Computed values

K2ZrBr5Cl (space group I4mm, no. 107), on the lattice of Rb2ZrBr5Cl by DD-RSH-CAM -> computed smallest valence-to-conduction band gap at the same k-point 5.523 eV
ordered GaP0.2Sb0.8 (space group I-4, no. 82), at 3 GPa by hybrid DFT (HSE06) -> computed smallest valence-to-conduction band gap at the same k-point 1.437 eV
Pb3Hg2Se2Te3 (space group R3m) by hybrid DFT (HSE06) -> computed smallest valence-to-conduction band gap at the same k-point 0.825 eV
SeOCl2 (space group Pca21, no. 29) by HSE06+D3 -> computed smallest valence-to-conduction band gap at the same k-point 4.689 eV, hole effective mass (harmonic mean over directions) 2.452 mₑ